Calculations on Sr3Y2Si3 in Cmce with r2SCAN (remark: the magnetic order is undecided) yield a largest atomic moment of 0.08 μB, a magnetisation of 0.04 T and a size of the spin polarisation at Fermi level of 35 %.